r²SCAN predicts that Ni1 O8 Pd1 Pt2 (P-1) has a directional harmonic mean hole mass ⟨1/mh*⟩⁻¹ of 1.839 mₑ.
HSE06+D3(BJ) gives C4H8N10O8 (P-1) (at 2 GPa) (remark: doubtful: the cell isn't fully relaxed) a calculated Eg of 3.79 eV.
r²SCAN+D3(BJ) gives C12H12CrO6 (R3) (under an applied pressure of 1 GPa) (remark: without LO-TO splitting) a highest Γ-point phonon frequency of 3312 1/cm.
PBEsol gives Al4 Cu1 Ru1 (C2/m) ([100] axis strained uniaxially by +1.5%) a mean density of states in a window of roughly ±0.2 eV centred on EF of 0.229 states/eV per atom, an E_strained − E_unstrained of 1.615 meV atom⁻¹ and a uniaxial normal stress (compression negative) of 2.376 GPa.
PET-OMat-S (machine-learned potential) gives Ca1 Ni2 O4 Sr1 (I4/mmm) a B0 of 99 GPa.
TPSS gives Ge1 Hf1 Si1 Ti1 (P21/m) (+0.8% (001) biaxial strain) a mean density of states in a window of roughly ±0.2 eV centred on EF of 0.387 states/eV per atom.
HSE06+D3 predicts that F2 O6 P2 Si1 (P-3) (+0.75% (0001) biaxial strain) has an out-of-plane strain normal to (0001) of -0.876 %.
LDA+U predicts that Mg2CuGaSe4 (I-4) has a calculated minimum direct band gap of 1.219 eV.
r²SCAN gives triiron boride (Fe3B) (Pnma) a net magnetic moment μ of 1.71 Bohr magnetons per atom.
PET-OMat-S+D3(BJ) (machine-learned potential) predicts that CaPS3 (R-3) (+4.5% uniaxial strain along [1-100]) has an E_strained − E_unstrained of 7.598 meV atom⁻¹ and a uniaxial normal stress (compression negative) of 2.411 GPa.
r²SCAN predicts that Ca2 S2 Se2 Zr1 (I4/mmm) (under an applied pressure of 2 GPa) has a volume change of -3.027 %.
PET-OMat-S (machine-learned potential) gives Ir1 V9 (C2/m) a lowest q = 0 optical phonon frequency ν_opt (minus sign if imaginary) of 144.1 1/cm.
BEEF-vdW gives MnFeCo4Ga2 (R-3m) (R-3m order with 100% unlike pairs) a mean density of states in a window of roughly ±0.4 eV centred on EF of 0.552 states/eV per atom, a spin polarization near EF of 21.78 % and a highest spin moment of any atom of 2.873 μ_B.
vdW-DF-cx gives As1 Ga3 In2 P4 (Cm) a directional harmonic mean hole mass ⟨1/mh*⟩⁻¹ of 0.153 mₑ.
PET-OMat-S+D3(BJ) (machine-learned potential) predicts that Mg5 Mn2 Se3 Te4 (R3m) (remark: without LO-TO splitting) has a highest Γ-point phonon frequency of 301 1/cm.
PBEsol predicts that ordered InAs0.5P0.5 (Imma) has a mean density of states in a window of roughly ±0.4 eV centred on EF of 0.451 states/eV per atom and an energy relative to the P4/nmm ordering of 0.897 meV atom⁻¹.
LDA predicts that TiMo3 (Fm-3m) has a mean density of states in a window of roughly ±0.2 eV centred on EF of 0.744 states/eV per atom and an average Fermi velocity of 6.058 10⁵ m/s.
LDA predicts that C4H9NO2Se (P-1) (at 1.5 GPa) (remark: doubtful) has a directional harmonic mean hole mass ⟨1/mh*⟩⁻¹ of 2.165 mₑ.
r²SCAN predicts that Au2 C1 Zr2 (R-3m) has a c33 of 236.8 GPa, a c44 of 67.08 GPa, an isotropic Poisson ratio (VRH) of 0.314, an isotropic aggregate VP of 4.445 km s⁻¹, a polycrystalline shear wave velocity of 2.316 km s⁻¹ and an elastic Debye temperature θD of 297.4 K.
PBEsol gives Al1 Na1 S2 (R-3m) (remark: doubtful) a directional harmonic mean hole mass ⟨1/mh*⟩⁻¹ of 0.742 mₑ.
r²SCAN gives Ir1 Mo3 Pt1 Ru1 (Amm2) a mean density of states in a window of roughly ±0.4 eV centred on EF of 0.756 states/eV per atom.
r²SCAN predicts that CuAu-ordered In0.5Ga0.5Sb has a Hill-averaged shear modulus GH of 26.94 GPa, a polycrystalline Young's modulus (Hill) of 67.95 GPa, a c11 of 87.18 GPa, a c12 of 18.84 GPa, a c13 of 35.23 GPa and a c33 of 74.01 GPa.
PBEsol predicts that C3 Hf3 N2 Nb2 (I4/mmm) has a B0 of 284 GPa.
PBEsol gives RuNiAu5Al (Pmm2) an E_form of 0.04 eV/atom.